Simulation summary

PBE0-D3(BJ) gives gaseous Hf(MeCp)(OEt)3 a permanent dipole moment of 1.20 D, an energy of the highest occupied molecular orbital of -6.65 eV, a theoretical frontier orbital energy gap of 6.44 eV, a zero-point vibrational energy of 844.5 kJ/mol, a standard molar entropy at 298 K of 646 J/(mol K) and a calculated harmonic wavenumber of the strongest IR absorption band of 1205 cm^-1.
scalar-relativistic r2SCAN predicts that an isolated pair of neutral P and I atoms (lowest electronic state found, positive if the I end is positive) has a dipole at 0.25 Å internuclear separation of 4.52 D, a dipole at 0.3 Å internuclear separation of 1.84 D, a dipole at 0.35 Å internuclear separation of -2.06 D, a dipole at 0.4 Å internuclear separation of -1.32 D, a dipole at 0.45 Å internuclear separation of -2.42 D and a dipole at 0.5 Å internuclear separation of -2.77 D.
scalar-relativistic r2SCAN predicts that a two-atom system of uncharged K and Rh in free space (lowest electronic state found, positive when Rh carries the partial positive charge) has a dipole at 0.6 Å internuclear separation of -1.81 D, a dipole at 0.7 Å internuclear separation of -2.32 D, a dipole at 0.8 Å internuclear separation of -1.25 D, a dipole at 0.9 Å internuclear separation of 0.38 D, a dipole at 1 Å internuclear separation of 1.37 D and a dipole at 1.1 Å internuclear separation of 1.70 D.
scalar-relativistic r2SCAN predicts that a two-atom system of uncharged Li and Ga in free space (lowest electronic state found, positive when Ga carries the partial positive charge) has a dipole at 0.3 Å internuclear separation of -1.38 D, a dipole at 0.35 Å internuclear separation of -1.62 D, a dipole at 0.4 Å internuclear separation of -1.90 D, a dipole at 0.45 Å internuclear separation of -2.22 D, a dipole at 0.5 Å internuclear separation of -2.54 D and a dipole at 0.6 Å internuclear separation of -2.84 D.
scalar-relativistic r2SCAN gives a two-atom system of uncharged F and Zn in free space (lowest electronic state found, positive when Zn carries the partial positive charge) a dipole at 1 Å internuclear separation of -1.91 D, a dipole at 1.1 Å internuclear separation of -0.99 D, a dipole at 1.2 Å internuclear separation of -0.28 D, a dipole at 1.3 Å internuclear separation of 0.32 D, a dipole at 1.4 Å internuclear separation of 0.87 D and a dipole at 1.5 Å internuclear separation of 1.40 D.
ωB97X-D3(BJ) predicts that gaseous Hf(Si(OSiH3)3)CpCl2 has a total dipole moment of 3.60 D.
ωB97M-V without VV10//ωB97X-D3(BJ) gives gaseous IrCp(CO)(NMe3) (name: carbonyl(cyclopentadienyl)(trimethylamine)iridium) a permanent dipole moment of 4.51 D.
PBE0-D3(BJ) predicts that gaseous Ir(C2H4)2Cp has a total dipole moment of 1.59 D, a HOMO level of -5.94 eV, a theoretical HOMO-LUMO gap (E_LUMO − E_HOMO) of 5.77 eV, a ZPE of 509.5 kJ/mol and a standard molar entropy at 298 K of 427 J/(mol K).
PBE0-D3(BJ) gives gaseous [Bi(OSiMe3)3]2 a permanent dipole moment of 0.03 D, an energy of the highest occupied molecular orbital of -7.37 eV, a theoretical frontier orbital energy gap of 6.51 eV, a zero-point vibrational energy of 1815.8 kJ/mol, a standard molar entropy at 298 K of 1297 J/(mol K) and a calculated harmonic wavenumber of the strongest IR absorption band of 923 cm^-1.
ωB97M-V without VV10//ωB97X-D3(BJ) predicts that gaseous FeH(CO)3 (name: tricarbonylhydridoiron) has a permanent dipole moment of 0.53 D.
rev-vdW-DF2 predicts that gaseous Zr(C6H8B)(C7H7) (C6H8B has SMILES CB1C=C[CH-]C=C1, C7H7 has SMILES C1=CC=C[CH-]C=C1) (from the crystal with space group Pbca, 8 formula units per primitive cell) has a permanent dipole moment of 2.31 D, an average Zr–B bond length of 2.653 Å and an average Zr–C bond length of 2.425 Å.
PBE0-D3(BJ) gives gaseous SiCl3Br a permanent dipole moment of 0.18 D, an energy of the highest occupied molecular orbital of -9.05 eV, a theoretical frontier orbital energy gap of 7.91 eV, a zero-point vibrational energy of 17.9 kJ/mol, a standard molar entropy at 298 K of 355 J/(mol K) and a calculated harmonic wavenumber of the strongest IR absorption band of 614 cm^-1.